{"compound": "normal-density SiO₂ continuous random network generated by bond switching", "system": "reaction Si-O + H2 → Si-H + H-O of one molecule with one Si-O bond, reactant complex, one 1.64 Å Si–O bond chosen for a low-energy product, attacked Si bonded to 4 O, leaving O bonded to 2 Si at 143° to the reacting bond", "method": "r2SCAN+rVV10", "remark": "the glass is a bond-switching model", "d(Si–O) between the attacked and leaving atoms [Å]": 1.64, "distance between the attacked Si and the attacking H of the molecule [Å]": 4.10, "distance d(H–H) between the molecule's attacking atom and the atom being transferred [Å]": 0.75, "d(O_leaving–H_transferred) [Å]": 5.42}
{"compound": "organosilicate glass (SiCOH) with one methyl group to each Si (modelled as Si22C22O33H66)", "system": "reaction Si-O + CH3OH → Si-OCH3 + H-O of one molecule with one Si-O bond, at one 1.63 Å bond picked as typical, with the attacked Si bonded to 3 O and 1 C, and the leaving O to 2 Si at an angle of 130° to the bond, in the product", "method": "r2SCAN+rVV10", "remark": "the glass is a bond-switching model", "d(Si–O) between the attacked and leaving atoms [Å]": 3.12, "d(Si–O) between the attacked atom and the O from the molecule [Å]": 1.65, "internuclear distance r from the transferred H to the O of the attacking molecule [Å]": 1.74, "d(O_leaving–H_transferred) [Å]": 0.98}